First-principles data

optB88-vdW gives chromium selenide (Cr5Se8) [#12] a largest site-resolved magnetic moment of 2.67 Bohr magnetons, a saturation magnetization of 0.00 T, a magnitude of the spin polarisation of the Fermi-level density of states of 0.00 % and a ferromagnetic stabilization energy relative to the lowest competing magnetic order of -5 meV per magnetic atom.

r2SCAN meta-GGA predicts that intermetallic Mn3Co4Ga [#44] has a largest site-resolved magnetic moment of 3.47 Bohr magnetons, a saturation magnetization of 1.19 T, a magnitude of the spin polarisation of the Fermi-level density of states of 20 % and a ferromagnetic stabilization energy relative to the lowest competing magnetic order of -15 meV per magnetic atom.

r2SCAN+rVV10 gives intermetallic TiPt2Cu [#123] (remark: the magnetic order is undecided) a largest site-resolved magnetic moment of 0.45 Bohr magnetons, a saturation magnetization of 0.00 T, a magnitude of the spin polarisation of the Fermi-level density of states of 0.00 % and a ferromagnetic stabilization energy relative to the lowest competing magnetic order of -1 meV per magnetic atom.

r2SCAN meta-GGA predicts that iron nickel silicide (Fe4Ni15Si) [#123] (remark: the magnetic order is undecided) has a largest site-resolved magnetic moment of 3.22 Bohr magnetons, a saturation magnetization of 1.20 T, a magnitude of the spin polarisation of the Fermi-level density of states of 54 % and a ferromagnetic stabilization energy relative to the lowest competing magnetic order of 3 meV per magnetic atom.

r2SCAN meta-GGA predicts that Zr4TaC4 [I4/m] (remark: the magnetic order is undecided) has a largest site-resolved magnetic moment of 0.11 Bohr magnetons, a saturation magnetization of 0.03 T and a magnitude of the spin polarisation of the Fermi-level density of states of 4 %.

r2SCAN meta-GGA predicts that intermetallic MnFe6Ga6 [#71] has a largest site-resolved magnetic moment of 3.86 Bohr magnetons, a saturation magnetization of 1.11 T, a magnitude of the spin polarisation of the Fermi-level density of states of 37 % and a ferromagnetic stabilization energy relative to the lowest competing magnetic order of 54 meV per magnetic atom.

r2SCAN meta-GGA predicts that scandium nickel silicide (Sc6Ni16Si7) [#225] (remark: the magnetic order is undecided) has a largest site-resolved magnetic moment of 0.04 Bohr magnetons, a saturation magnetization of 0.03 T, a magnitude of the spin polarisation of the Fermi-level density of states of 3 % and a ferromagnetic stabilization energy relative to the lowest competing magnetic order of 2.6 meV per magnetic atom.

r2SCAN meta-GGA predicts that Ti4CN [#74] (remark: the magnetic order is undecided) has a largest site-resolved magnetic moment of 0.07 Bohr magnetons, a saturation magnetization of 0.07 T, a magnitude of the spin polarisation of the Fermi-level density of states of 24 % and a ferromagnetic stabilization energy relative to the lowest competing magnetic order of 2 meV per magnetic atom.

r2SCANh gives Sr15RhGe16O48 [#42] (remark: the magnetic order is undecided) a largest site-resolved magnetic moment of 2.22 Bohr magnetons and a saturation magnetization of 0.04 T.

r2SCAN+rVV10 gives intermetallic Fe4Co [#139] a largest site-resolved magnetic moment of 2.88 Bohr magnetons, a saturation magnetization of 2.53 T, a magnitude of the spin polarisation of the Fermi-level density of states of 37 % and a ferromagnetic stabilization energy relative to the lowest competing magnetic order of 152 meV per magnetic atom.

r2SCAN+U gives spinel MnRh2O4 a largest site-resolved magnetic moment of 4.04 Bohr magnetons, a saturation magnetization of 0.00 T and a ferromagnetic stabilization energy relative to the lowest competing magnetic order of -10 meV per magnetic atom.

r2SCAN+rVV10 predicts that lithium manganese iodide (LiMnI3) [#12] has a largest site-resolved magnetic moment of 4.39 Bohr magnetons, a saturation magnetization of 0.00 T and a ferromagnetic stabilization energy relative to the lowest competing magnetic order of -36 meV per magnetic atom.

In experiments on CaCuO2 (P4/mmm), the ordered moment is 0.51 μB (for Cu). r2SCAN+U gives CaCuO2 [P4/mmm] a largest site-resolved magnetic moment of 0.55 Bohr magnetons and a saturation magnetization of 0.00 T.

r2SCAN meta-GGA gives intermetallic RhCu2 [#164] (remark: the magnetic order is undecided) a largest site-resolved magnetic moment of 0.29 Bohr magnetons, a saturation magnetization of 0.00 T, a magnitude of the spin polarisation of the Fermi-level density of states of 0.00 % and a ferromagnetic stabilization energy relative to the lowest competing magnetic order of -1 meV per magnetic atom.

r2SCAN meta-GGA gives chromium manganese antimonide (CrMnSb2) [#164] a largest site-resolved magnetic moment of 3.95 Bohr magnetons, a saturation magnetization of 0.95 T, a magnitude of the spin polarisation of the Fermi-level density of states of 64 % and a ferromagnetic stabilization energy relative to the lowest competing magnetic order of 53 meV per magnetic atom.

r2SCAN+U+rVV10 predicts that Mn2Ge3O8 [C2/m] has a largest site-resolved magnetic moment of 4.18 Bohr magnetons, a saturation magnetization of 0.00 T and a ferromagnetic stabilization energy relative to the lowest competing magnetic order of -3 meV per magnetic atom.

r2SCAN meta-GGA gives lanthanum zirconium nitride (La2Zr2N3) [#12] a largest site-resolved magnetic moment of 0.12 Bohr magnetons, a saturation magnetization of 0.00 T and a magnitude of the spin polarisation of the Fermi-level density of states of 0.00 %.

r2SCAN meta-GGA predicts that double perovskite Ba2CaOsO6 has a largest site-resolved magnetic moment of 0.90 Bohr magnetons, a saturation magnetization of 0.16 T, a magnitude of the spin polarisation of the Fermi-level density of states of 100 % and a ferromagnetic stabilization energy relative to the lowest competing magnetic order of 5 meV per magnetic atom.

r2SCAN meta-GGA gives CaY3Ti4O12 [Pm] (remark: the magnetic order is undecided) a largest site-resolved magnetic moment of 0.57 Bohr magnetons, a saturation magnetization of 0.15 T, a magnitude of the spin polarisation of the Fermi-level density of states of 100 % and a ferromagnetic stabilization energy relative to the lowest competing magnetic order of 3 meV per magnetic atom.

r2SCAN meta-GGA gives CoAl24B7N32 [#1] (remark: the magnetic order is undecided) a largest site-resolved magnetic moment of 2.60 Bohr magnetons, a saturation magnetization of 0.07 T and a ferromagnetic stabilization energy relative to the lowest competing magnetic order of 0.0 meV per magnetic atom.

r2SCAN meta-GGA predicts that Ag8Zn4Sc3MoF28 [#6] (remark: the magnetic order is undecided) has a largest site-resolved magnetic moment of 1.70 Bohr magnetons, a saturation magnetization of 0.06 T and a ferromagnetic stabilization energy relative to the lowest competing magnetic order of 0.0 meV per magnetic atom.

r2SCAN meta-GGA gives WBe8Sn3Si4P16 [#82] (remark: the magnetic order is undecided) a largest site-resolved magnetic moment of 0.98 Bohr magnetons and a saturation magnetization of 0.04 T.

r2SCAN meta-GGA predicts that strontium copper chromium oxide (Sr7Cu16CrO24) [#8] has a largest site-resolved magnetic moment of 2.88 Bohr magnetons, a saturation magnetization of 0.00 T and a ferromagnetic stabilization energy relative to the lowest competing magnetic order of -66 meV per magnetic atom.

r2SCAN meta-GGA gives intermetallic GdNi2Hg [#51] (remark: the magnetic order is undecided) a largest site-resolved magnetic moment of 7.04 Bohr magnetons, a saturation magnetization of 0.00 T, a magnitude of the spin polarisation of the Fermi-level density of states of 0.00 % and a ferromagnetic stabilization energy relative to the lowest competing magnetic order of -1 meV per magnetic atom.